## rhombohedral TaS2 (tantalum(IV) sulfide) (space group R-3m, No. 166)
r2SCAN+D3(BJ) results
density of states N(E) averaged over approximately E_F ± 0.4 eV: 0.450 states/eV per atom

## monoclinic V3SnO8 (space group P2, No. 3), Va_O[0] center (site 3 of 4), 24 atoms/cell
DFT-PBEsol results
density of states N(E) averaged over approximately E_F ± 0.4 eV: 0.460 states/eV per atom
electron spin polarization in an energy window around E_F: 88.80 %
total magnetic moment per cell: 8 μ_B
maximum site-projected spin moment: 1.418 μ_B

## orthorhombic MgPd2Au5 (space group Pbam, No. 55), Mg_Pd[0] center, 32 atoms/cell
DFT-r2SCAN results
density of states N(E) averaged over approximately E_F ± 0.4 eV: 0.264 states/eV per atom

## tetragonal FeCo2Pt (space group P4mm, No. 99), v_Fe[0] center, 32 atoms/cell
optPBE-vdW results
density of states N(E) averaged over approximately E_F ± 0.4 eV: 1.079 states/eV per atom
electron spin polarization in an energy window around E_F: -49.35 %
total magnetic moment per cell: 47.7 μ_B
maximum site-projected spin moment: 2.742 μ_B

## tetragonal Sc3ZnAl2 (space group P4/mmm, No. 123), Ga_Zn center, sublattice concentration 1/4
r2SCAN+D3(BJ)-ATM+SOC results
density of states N(E) averaged over approximately E_F ± 0.4 eV: 0.491 states/eV per atom

## tetragonal LaIr2Zn2B (space group P4/mmm, No. 123), v_La[0] center, 24 atoms/cell
r2SCAN-L results
density of states N(E) averaged over approximately E_F ± 0.4 eV: 0.357 states/eV per atom

## tetragonal La7Bi3N2 (space group I4/mmm, No. 139), Bi_La[0] center (site 1 of 3), 24 atoms/cell
WC results
density of states N(E) averaged over approximately E_F ± 0.4 eV: 0.715 states/eV per atom

## Ti2CSi (space group P63/mmc), neutral C interstitial, 32-atom cell
AM05 results
density of states N(E) averaged over approximately E_F ± 0.4 eV: 0.353 states/eV per atom

## tetragonal Y5Zn2Bi (space group I4/mcm, No. 140), v_Y[0] center (12-fold site), 32 atoms/cell
DFT-HSE06 results
density of states N(E) averaged over approximately E_F ± 0.4 eV: 0.581 states/eV per atom

## V8W (space group I4/mmm), Cr substituting for V (14-fold site), 1 in 24
DFT-PBEsol results
density of states N(E) averaged over approximately E_F ± 0.4 eV: 1.383 states/eV per atom

## orthorhombic Sr2Cu4ZnSi3 (space group C222, No. 21)
HISS results
density of states N(E) averaged over approximately E_F ± 0.4 eV: 0.297 states/eV per atom

## orthorhombic YAu3 (space group Pmmn, No. 59)
optPBE-vdW results
density of states N(E) averaged over approximately E_F ± 0.4 eV: 0.368 states/eV per atom

## hexagonal Co2Al5 (space group P63/mmc, No. 194)
rev-vdW-DF2 results
density of states N(E) averaged over approximately E_F ± 0.4 eV: 0.282 states/eV per atom

## orthorhombic Ca2AgGa3Al4 (space group C222, No. 21), Si_Ga center (4-fold site), sublattice concentration 1/9
HSE03 results
density of states N(E) averaged over approximately E_F ± 0.4 eV: 0.229 states/eV per atom

## tetragonal Y2Mn3NiSi4 (space group P-4m2, No. 115)
DFT-r2SCAN results
density of states N(E) averaged over approximately E_F ± 0.4 eV: 0.511 states/eV per atom
electron spin polarization in an energy window around E_F: -5.80 %
maximum site-projected spin moment: 3.353 μ_B

## rhombohedral Ta6TiC7 (space group R-3m, No. 166), Mo_Ta center (site 3 of 3), Mo doping level: 16.7%
DFT (LDA) results
density of states N(E) averaged over approximately E_F ± 0.4 eV: 0.359 states/eV per atom

## Y4Au3Al (space group Pmm2), neutral Al vacancy, 32-atom cell
DFT-r2SCAN results
density of states N(E) averaged over approximately E_F ± 0.4 eV: 0.769 states/eV per atom

## RuZn4Cd2 (space group I4/mmm)
DFT-HSE06 results
density of states N(E) averaged over approximately E_F ± 0.4 eV: 0.308 states/eV per atom
mixing energy relative to RuZn6 and RuCd6 in the Fm-3m structure: 58.92 meV atom⁻¹

## Ag4GeSb3Te8 (space group R-3m)
DFT-PBEsol results
density of states N(E) averaged over approximately E_F ± 0.4 eV: 0.326 states/eV per atom
shear modulus (VRH average): 23.14 GPa
E_Hill: 61.80 GPa
c11: 95.21 GPa
c12: 42.64 GPa
c13: 52.43 GPa

## tetragonal SrMg4Ge3 (space group P4/mmm, No. 123), v_Ge[0] center (8-fold site), 32 atoms/cell
r2SCAN+SOC results
density of states N(E) averaged over approximately E_F ± 0.4 eV: 0.223 states/eV per atom

## monoclinic Ga2AsSb (space group C2/m, No. 12)
DFT-r2SCAN results
density of states N(E) averaged over approximately E_F ± 0.4 eV: 0.423 states/eV per atom

## triclinic copper(II) tungstate (space group P-1, No. 2), Ir_Cu center, sublattice concentration 1/4
DFT-r2SCAN results
remark: not the ground state
density of states N(E) averaged over approximately E_F ± 0.4 eV: 0.201 states/eV per atom
electron spin polarization in an energy window around E_F: -86.92 %
total magnetic moment per cell: 2 μ_B
maximum site-projected spin moment: 0.571 μ_B

## triclinic In4Ga3As2Sb5 (space group P1, No. 1)
r2SCAN-L results
density of states N(E) averaged over approximately E_F ± 0.4 eV: 0.515 states/eV per atom

## RuCo2CuAl4 (space group P4/mmm), Au substituting for Co (site 1 of 2), 1 in 8
OFR2 results
density of states N(E) averaged over approximately E_F ± 0.4 eV: 0.360 states/eV per atom

## cubic TaCr2 (space group Fd-3m, No. 227), Sc_Ta center, sublattice concentration 1/8
DFT-PBEsol results
density of states N(E) averaged over approximately E_F ± 0.4 eV: 0.884 states/eV per atom

## Ga2Al6N7P (space group P3m1), Pb substituting for Al (site 6 of 6), 1 in 18
optPBE-vdW results
density of states N(E) averaged over approximately E_F ± 0.4 eV: 0.059 states/eV per atom

## monoclinic Hf2Ta4C5 (space group C2/m, No. 12)
DFT-PBEsol results
density of states N(E) averaged over approximately E_F ± 0.4 eV: 0.322 states/eV per atom

## tetragonal HfZr2TiN4 (space group P4mm, No. 99)
DFT-PBEsol results
density of states N(E) averaged over approximately E_F ± 0.4 eV: 0.364 states/eV per atom

## tetragonal Hf2Si (dihafnium silicide) (space group I4/mcm, No. 140), Ir_Si center, sublattice concentration 1/8
DFT-PBEsol results
density of states N(E) averaged over approximately E_F ± 0.4 eV: 0.679 states/eV per atom

## cubic MgNi4Zn (space group F-43m, No. 216), Ag_Zn center, sublattice concentration 1/4
optB86b-vdW results
density of states N(E) averaged over approximately E_F ± 0.4 eV: 0.935 states/eV per atom

## ZrSi2 (space group C2/c), In substituting for Zr, 1 in 10
DFT-r2SCAN results
density of states N(E) averaged over approximately E_F ± 0.4 eV: 0.278 states/eV per atom

## tetragonal Ta4V3Rh (space group P4/mmm, No. 123), Fe_V center (site 3 of 3), sublattice concentration 1/12
DFT-r2SCAN results
density of states N(E) averaged over approximately E_F ± 0.4 eV: 0.972 states/eV per atom